DFT results

At the DFT (r2SCAN) level, hexagonal Zn₆HfY₂ (space group #191) shows a G of 55.8 GPa, a Young's modulus of elasticity of 138 GPa, a Poisson's ratio of 0.24, a ρ of 7.42 g/cm³, an incompressibility K of 85.7 GPa and a universal anisotropy index (5G_V/GR + KV/KR − 6) of 0.37.
According to DFT (r2SCAN), tetragonal Pd₉NiTi₂ (space group #123) has a G of 72.6 GPa, a Young's modulus of elasticity of 193 GPa, a Poisson's ratio of 0.33, a ρ of 10.5 g/cm³, an incompressibility K of 185 GPa and a universal anisotropy index (5G_V/GR + KV/KR − 6) of 1.2.
According to DFT (r2SCAN), monoclinic FeSiP₆ (space group #12) has a G of 106 GPa, a Young's modulus of elasticity of 251 GPa, a Poisson's ratio of 0.18, a ρ of 3.64 g/cm³, an incompressibility K of 132 GPa and a universal anisotropy index (5G_V/GR + KV/KR − 6) of 0.10.
At the DFT (r2SCAN) level, hexagonal ZnCo₃Nb₂ (space group #194) shows a G of 67.5 GPa, a Young's modulus of elasticity of 180 GPa, a Poisson's ratio of 0.34, a ρ of 8.73 g/cm³, an incompressibility K of 182 GPa and a universal anisotropy index (5G_V/GR + KV/KR − 6) of 0.72.
At the DFT (r2SCAN) level, monoclinic In₃Mg₈ (space group #12) shows a G of 21.1 GPa, a Young's modulus of elasticity of 54.6 GPa, a Poisson's ratio of 0.30, a ρ of 3.63 g/cm³, an incompressibility K of 44.5 GPa and a universal anisotropy index (5G_V/GR + KV/KR − 6) of 0.06.
At the DFT (r2SCAN) level, trigonal Ga₂InF₉ (space group #150) shows a G of 35.9 GPa, a Young's modulus of elasticity of 76.1 GPa, a Poisson's ratio of 0.06, a ρ of 4.65 g/cm³, an incompressibility K of 18.0 GPa and a universal anisotropy index (5G_V/GR + KV/KR − 6) of 4.4.
At the r²SCAN+U level, tetragonal HfGeVO₆ (space group #102) shows a G of 121 GPa, a Young's modulus of elasticity of 311 GPa, a Poisson's ratio of 0.28, a ρ of 6.97 g/cm³, an incompressibility K of 234 GPa and a universal anisotropy index (5G_V/GR + KV/KR − 6) of 1.0.
According to DFT (r2SCAN), hexagonal Zn₃Ir₂Y (space group #191) has a G of 47.7 GPa, a Young's modulus of elasticity of 129 GPa, a Poisson's ratio of 0.35, a ρ of 11 g/cm³, an incompressibility K of 149 GPa and a universal anisotropy index (5G_V/GR + KV/KR − 6) of 1.5.
At the DFT (r2SCAN) level, Pt8B2P (space group C2/m) shows a G of 51.6 GPa, a Young's modulus of elasticity of 142 GPa, a Poisson's ratio of 0.38, a ρ of 17.1 g/cm³, an incompressibility K of 192 GPa and a universal anisotropy index (5G_V/GR + KV/KR − 6) of 3.9.
At the r²SCAN+rVV10 level, GaAl2Te3 (space group C2/m) shows a G of 13.6 GPa, a Young's modulus of elasticity of 34.0 GPa, a Poisson's ratio of 0.25, a ρ of 4.50 g/cm³, an incompressibility K of 18.6 GPa and a universal anisotropy index (5G_V/GR + KV/KR − 6) of 2.8.
According to DFT (r2SCAN), orthorhombic TaZrN₃ (space group #62) has a G of 127 GPa, a Young's modulus of elasticity of 328 GPa, a Poisson's ratio of 0.29, a ρ of 9.72 g/cm³, an incompressibility K of 260 GPa and a universal anisotropy index (5G_V/GR + KV/KR − 6) of 0.38.
At the r²SCAN+rVV10 level, rhombohedral Pt₃MnSe₈ (space group #166) shows a G of 20.3 GPa, a Young's modulus of elasticity of 52.1 GPa, a Poisson's ratio of 0.28, a ρ of 7.83 g/cm³, an incompressibility K of 30.5 GPa and a universal anisotropy index (5G_V/GR + KV/KR − 6) of 5.1.
At the DFT (r2SCAN) level, monoclinic LaSeS (space group #14) shows a G of 40.0 GPa, a Young's modulus of elasticity of 101 GPa, a Poisson's ratio of 0.26, a ρ of 5.62 g/cm³, an incompressibility K of 69.8 GPa and a universal anisotropy index (5G_V/GR + KV/KR − 6) of 0.20.
According to DFT (r2SCAN), cubic FeCu₆GeSe₈ (space group #216) has a G of 18.1 GPa, a Young's modulus of elasticity of 50.1 GPa, a Poisson's ratio of 0.38, a ρ of 5.68 g/cm³, an incompressibility K of 71.7 GPa and a universal anisotropy index (5G_V/GR + KV/KR − 6) of 0.94.
According to DFT (r2SCAN), perovskite strontium tantalum oxynitride has a G of 133 GPa, a Young's modulus of elasticity of 325 GPa, a Poisson's ratio of 0.22, a ρ of 8.07 g/cm³, an incompressibility K of 193 GPa and a universal anisotropy index (5G_V/GR + KV/KR − 6) of 0.12.
At the DFT (r2SCAN) level, tetragonal Rh₄CoCr₃ (space group #139) shows a G of 118 GPa, a Young's modulus of elasticity of 294 GPa, a Poisson's ratio of 0.25, a ρ of 9.81 g/cm³, an incompressibility K of 194 GPa and a universal anisotropy index (5G_V/GR + KV/KR − 6) of 0.69.